Formula, Case, Theory, Remark, Fermi contact term a for ¹⁰⁷Ag [MHz], Anisotropic ¹⁰⁷Ag hyperfine constant b (A_∥ = a + 2b) [MHz]
zinc(II) oxide, "complex formed by a silver substitutional on zinc and an indium substitutional on zinc, charge +1, spin 1/2, about C1 symmetry, nucleus: Ag with 4 O at 2.06 to 2.38 Å, part of the defect and with the most spin", PBEsol on HSE06 geometries, "transition-metal guests' couplings missed their lab check; the orbital term is left out, and may be large", -8.88, 18.5